Computed values

Cu2GeTe3, (010) slab, about 13 Å thick by PBEsol → electron work function 4.6 eV
Al6Ni2Pt3Co (C2/m), point defect Ge_Al (next to 2 Co, 2 Ni and 4 Pt), 1 in 12 by r2SCAN (remark: not the ground state) → substitution energy 1.9 eV
ordered CuSn0.5Si0.5F6 (P-1) by HSE06 (remark: doubtful: the cells may differ in a second way, such as a distortion that only some of them made, so their differences needn't come from the stated change) → calculated bandgap 4.0 eV
CdCN2(11-20) surface (R-3m), 15.9 Å film by PBEsol → ionization energy 4.9 eV
AgNCO (P21/m), neutral C vacancy, 32-atom cell by HSE06+D3(BJ) → calculated energy gap between occupied and unoccupied states 1.943 eV, total spin magnetic moment of the cell 2 Bohr magnetons, maximum atom-resolved spin moment 0.668 Bohr magnetons
Pd13Te3 (Fd-3m) by PET-OMAD-S (machine-learned potential) → formation energy per atom -0.2 eV/atom
TiHfSi (P4/nmm) by r2SCAN+SOC → mean density of states in a window of roughly ±0.2 eV centred on E_F 0.777 states/eV per atom
Al3RhNb2 (P63/mmc), point defect Rh_Al^{0}, 36-atom cell by PBEsol → mean density of states in a window of roughly ±0.4 eV centred on E_F 0.645 states/eV per atom
TiPtAu (I4mm), (110) surface, 7.1 Å film by HISS+SOC (remark: doubtful: it includes the strain energy of another functional's geometry) → γ_surf 1.7 J/m²
AlMnScS4 (Imma) by r2SCAN+rVV10 → maximum atom-resolved spin moment 4.426 Bohr magnetons
TaRuCo2 (I4/mmm), (100) surface, 9.2 Å film by r2SCAN → electron work function 4.5 eV
USn3 (Pm-3m), (111) surface, 7.9 Å film by r2SCAN (remark: not the ground state; doubtful) → mean density of states in a window of roughly ±0.2 eV centred on E_F 0.557 states/eV per atom